Calculated properties

* MoWNb2C4 [P3m1]: hybrid DFT (HSE06) average DOS within approximately ±0.2 eV of the Fermi level 0.345 states/eV per atom
* AlB2-type CrB2(10-11) slab, 7.7 Å thick layer: DFT (r2SCAN) average DOS within approximately ±0.2 eV of the Fermi level 0.380 states/eV per atom, spin polarization near EF -7.25 %, largest local magnetic moment (spin contribution) 0.863 μ_B
* In2Nb5 [C2/m]: HISS average DOS within approximately ±0.2 eV of the Fermi level 0.565 states/eV per atom
* YNiGa [Pnma], (010) surface, 6.4 Å film: HSE12 average DOS within approximately ±0.2 eV of the Fermi level 0.592 states/eV per atom